Calculated properties

formula, system, method, remark, activation energy of the vacancy hop relative to that of Pd itself (difference in barriers minus vacancy binding) [eV]
Si substituting for Pd in amorphous Pd80Si20, mean over sites, r2SCAN meta-GGA, this method missed its lab check; a learned potential made the glass; some hops differ from the host atom's; only 2 sites gave a value; sites were chosen for an easy hop of the host's atom, -0.37